melt-quenched amorphous In19Ge13Se68 was studied in r2SCAN+rVV10 (remark: a learned potential made the glass), where its density equals 4.86 g/cm³.

Within r2SCAN, a-Zr76Ni24 (remark: a learned potential made the glass) is found to have a harmonic heat capacity (500 K) of 0.294 J/(g K) and a harmonic heat capacity (600 K) of 0.296 J/(g K).

amorphous Sb36Se64 was studied in r2SCAN+rVV10 (remark: a learned potential made the glass; this method failed its lab check; its conductivities tend to be low), where its Allen-Feldman thermal conductivity (600 K) equals 0.168 W/(m K).

melt-quenched amorphous 93.6TiO2-6.4Nb2O5 (mol%) was studied in r2SCAN with HSE06's shift (remark: a learned potential made the glass), where its calculated Tauc gap equals 4.008 eV and its refractive index at 633 nm equals 2.425.

amorphous Si91H9 at 2.272 g/cm³ was studied in r2SCAN+rVV10 (remark: a learned potential made the glass), where its harmonic heat capacity (100 K) equals 0.302 J/(g K), its harmonic heat capacity (150 K) equals 0.472 J/(g K), its harmonic heat capacity (200 K) equals 0.600 J/(g K), its harmonic heat capacity (250 K) equals 0.689 J/(g K), its harmonic heat capacity (300 K) equals 0.751 J/(g K) and its harmonic heat capacity (400 K) equals 0.825 J/(g K).

melt-quenched amorphous Zr62N38 was studied in r2SCAN (remark: a learned potential made the glass; some cells are partly ordered; this method failed its lab check), where its total thermal conductivity (600 K) equals 6.04 W/(m K).

melt-quenched amorphous 57.7SiO2-15.3Al2O3-19.6ZnO-7.4La2O3 (mol%) was studied in r2SCAN+rVV10 (remark: a learned potential made the glass), where its density equals 3.42 g/cm³.

melt-quenched amorphous 59ZrO2-41SiO2 (mol%) was studied in r2SCAN+rVV10 (remark: a learned potential made the glass), where its harmonic heat capacity (100 K) equals 0.202 J/(g K), its harmonic heat capacity (150 K) equals 0.315 J/(g K), its harmonic heat capacity (200 K) equals 0.405 J/(g K), its harmonic heat capacity (250 K) equals 0.475 J/(g K), its harmonic heat capacity (300 K) equals 0.529 J/(g K) and its harmonic heat capacity (400 K) equals 0.604 J/(g K).

Within r2SCAN with HSE06's shift, melt-quenched amorphous 44.9In2O3-29ZnO-26.1SnO2 (mol%) (remark: a learned potential made the glass) is found to have a refractive index at 633 nm of 2.140.

amorphous Hf54Y38Al8 oxynitride with 19% N was studied in r2SCAN (remark: a learned potential made the glass), where its static dielectric constant equals 20.113.

Within r2SCAN+rVV10, melt-quenched amorphous Ge28Se72 (remark: a learned potential made the glass) is found to have a mean Born charge (Ge) of 2.35 e and a mean Born charge (Se) of -0.91 e.

Within r2SCAN, amorphous W71Mg29 (remark: a learned potential made the glass) is found to have a density of 12.918 g/cm³, a mean coordination of 12.5, a mean bond length of 2.929 Å and a formation energy of 0.482 eV/atom.

melt-quenched amorphous Ga17Te50S33 was studied in r2SCAN+rVV10 (remark: a learned potential made the glass; the alloy has partly unmixed; this method failed its lab check; its conductivities tend to be low), where its Allen-Feldman thermal conductivity (100 K) equals 0.134 W/(m K), its Allen-Feldman thermal conductivity (150 K) equals 0.143 W/(m K), its Allen-Feldman thermal conductivity (200 K) equals 0.147 W/(m K), its Allen-Feldman thermal conductivity (250 K) equals 0.149 W/(m K), its Allen-Feldman thermal conductivity (400 K) equals 0.152 W/(m K) and its Allen-Feldman thermal conductivity (500 K) equals 0.153 W/(m K).

Within r2SCAN, a-W63B37 (remark: a learned potential made the glass; this method failed its lab check) is found to have a total thermal conductivity (600 K) of 9.76 W/(m K).

Within r2SCAN+rVV10, amorphous Sb34Ge29Te37 (remark: a learned potential made the glass; its conductivities tend to be high) is found to have a Cahill-Pohl minimum thermal conductivity at 300 K of 0.30 W/(m K), a Cahill-Pohl minimum thermal conductivity at high temperature of 0.30 W/(m K), a longitudinal speed of sound of 2.58 km/s and a transverse speed of sound of 1.43 km/s.

Electrons trapped by the film itself in amorphous ZrO2 (mean over sites) was studied in HSE06 (remark: this method missed its lab check; a learned potential made the glass; only 3 of 6 sites gave a value; often inside a band), where its vertical level above valence band (charge -1 to -2) equals 5.50 eV and its vertical level below conduction band (charge -1 to -2) equals -0.21 eV.

amorphous Zr53Hf47 oxide was studied in r2SCAN+rVV10 (remark: a learned potential made the glass; this method failed its lab check; its conductivities tend to be low), where its Allen-Feldman thermal conductivity at 300 K equals 0.925 W/(m K) and its thermal diffusivity at 300 K equals 0.364 mm²/s.

Within r2SCAN+rVV10, melt-quenched amorphous 86.4SiO2-13.6Al2O3 (mol%) (remark: a learned potential made the glass; the cells have voids) is found to have an electronic dielectric constant of 2.18 and a static dielectric constant of 4.21.

Within r2SCAN+rVV10, melt-quenched amorphous Ga24Sb18Se33Te25 (remark: a learned potential made the glass) is found to have an electronic dielectric constant of 10.3 and a static dielectric constant of 19.7.

Within r2SCAN with HSE06's shift, amorphous As50S50 (remark: a learned potential made the glass) is found to have a refractive index at 1550 nm of 2.603.

Within r2SCAN+rVV10, melt-quenched amorphous 91.9GeO2-5.4Al2O3-2.7La2O3 (mol%) (remark: a learned potential made the glass) is found to have a Cahill-Pohl minimum thermal conductivity at 300 K of 0.75 W/(m K), a Cahill-Pohl minimum thermal conductivity at high temperature of 0.80 W/(m K), a longitudinal speed of sound of 3.99 km/s and a transverse speed of sound of 2.33 km/s.

Within r2SCAN, amorphous Si56Ca44 oxynitride with 31% N (remark: a learned potential made the glass) is found to have a static dielectric constant of 10.078.

Within r2SCAN+rVV10, melt-quenched amorphous Ca0.5Si0.5O0.814N0.458 (remark: a learned potential made the glass) is found to have a density of 2.941 g/cm³, a Young's modulus of 95.885 GPa, a mean coordination of the cations of 5.004, a mean bond length of 2.131 Å and a formation energy of -2.511 eV/atom.

melt-quenched amorphous 62.2Ta2O5-31.9MgO-5.9Al2O3 (mol%) was studied in r2SCAN+rVV10 (remark: a learned potential made the glass), where its harmonic heat capacity (100 K) equals 0.136 J/(g K), its harmonic heat capacity (150 K) equals 0.203 J/(g K), its harmonic heat capacity (200 K) equals 0.257 J/(g K), its harmonic heat capacity (250 K) equals 0.297 J/(g K), its harmonic heat capacity (300 K) equals 0.328 J/(g K) and its harmonic heat capacity (400 K) equals 0.369 J/(g K).